Crystal; Symmetry; System; Method; Remark; Highest optical phonon frequency at Γ [cm-1]
AgKSbCl₆; C2; with the lattice vectors of KAgBiCl₆; PBEsol; without LO-TO splitting; 243
Nb₃Te₂; I4/mmm; ε_biax = -2% in the (001) plane; rVV10; without LO-TO splitting; 254
CuPd₂Mg; Fm-3m; -; HISS+SOC; without LO-TO splitting; 277
CoBi2O6; P-31m; +2.4% uniaxial strain along [0001]; PBEsol; "doubtful: the cells may be in different spin or electronic states, so their differences needn't come from the stated change; without LO-TO splitting"; 475